r2SCAN meta-GGA run on Ta₃O₇F in Cmmm finished: calculated E_gap = 2.52 eV
r2SCAN meta-GGA run on CaIr₄Zn₂Ge₂ in Immm finished: ρ = 12.34 g/cm3, E_hull (compound itself excluded from the hull) = 117 meV per atom, E_coh = 4.99 eV atom⁻¹, electronic density of states at the Fermi level N(E_F) = 0.30 per eV per atom